| Compound | Case | Functional | Remark | Valence band maximum below the vacuum level [eV] |
|---|---|---|---|---|
| Sb$_{2}$SeTe$_{2}$ | 2D form | DFT (PBEsol) | doubtful | 4.93 |
| In$_{4}$Te$_{2}$SeS | 2D form | DFT (LDA) | doubtful | 5.52 |
| Ga$_{2}$TeSe | 2D form, +1% uniaxial strain in its plane, at right angles to a shortest lattice vector | DFT (r2SCAN) | doubtful | 5.77 |
| MoSSe | sheet | DFT (LDA) | doubtful | 5.72 |
| gallium(II) telluride | 2D form | DFT (PBE) | - | 5.30 |
| molybdenum(IV) sulfide | 2D form | DFT (PBEsol) | - | 5.97 |
| ScAsSe$_{2}$Te | 2D form | DFT (PBE) | doubtful | 4.60 |
| Mg2SiSe6S | sheet | DFT (PBE) | doubtful | 6.01 |
| gallium(II) selenide | 2D form, on the lattice of GaS | HSEsol | - | 6.32 |
| chromium sulfur bromide | 2D form | DFT (r2SCAN) | - | 6.59 |
| WSeTe | 2D form | DFT (PBE) | doubtful | 4.58 |
| indium monosulfide | 2D form, +4.5% uniaxial strain along a shortest lattice vector | HSE06@PBE | - | 6.79 |
| Ge$_{2}$SeTe | 2D form | r²SCAN+rVV10 | - | 4.33 |
| Hf$_{3}$S$_{4}$Se$_{2}$ | 2D form, -1% uniaxial strain in its plane, at right angles to a shortest lattice vector | PBE0@PBE | - | 6.81 |
| ZrSnS$_{4}$ | 2D form, +1.6% uniaxial strain in its plane, at right angles to a shortest lattice vector | DFT (r2SCAN) | - | 6.91 |
| Bi3Sb3Se2STe6 | sheet, +3% uniaxial strain in its plane, at right angles to a shortest lattice vector | DFT (PBE) | doubtful | 5.89 |
| TiSn$_{2}$S$_{6}$ | 2D form, -1.5% biaxial strain in its plane | DFT (PBEsol) | - | 6.24 |
| WMoO6 | sheet, +2% biaxial strain in its plane | DFT (r2SCAN) | doubtful | 8.94 |
| WMoS$_{2}$Se$_{2}$ | 2D form, +3.2% biaxial strain in its plane | DFT (PBE) | doubtful | 5.22 |
| manganese trichloride | 2D form | LDA+U | - | 7.08 |
| CoCl2 | sheet, +2% uniaxial strain in its plane, at right angles to a shortest lattice vector, other dimensions held | DFT (PBE) | - | 6.32 |
| HfZr$_{3}$Se$_{6}$S$_{2}$ | 2D form | HSE06@PBE | - | 6.06 |
| Sn$_{3}$S$_{2}$Te$_{3}$Se | 2D form | DFT (PBEsol) | doubtful | 5.50 |
| germanium monosulfide | 2D form | DFT (PBE) | - | 4.61 |
| SnZnS2 | sheet, on the lattice of SnZnSe2 | PBE0@PBE | doubtful | 6.75 |
| CdInAlSe4 | sheet, on the lattice of CdInAlS4 | PBE+D3(BJ) | doubtful | 4.49 |
| InSbTe$_{3}$ | 2D form, +1.6% biaxial strain in its plane | DFT (PBEsol) | doubtful | 5.33 |
| BiScSeTe$_{2}$ | 2D form, +1.2% uniaxial strain along a shortest lattice vector | DFT (PBE) | - | 5.36 |
| Al2InGaTeSe3 | sheet, -2% biaxial strain in its plane | DFT (LDA) | doubtful | 5.70 |
| BiSbSeTe$_{2}$ | 2D form | rVV10 | doubtful | 5.42 |
| As2Se3 | sheet | DFT (r2SCAN) | - | 5.58 |
| CaH$_{2}$O$_{2}$ | 2D form, on the lattice of CdH2O2 | DFT (PBEsol) | - | 4.80 |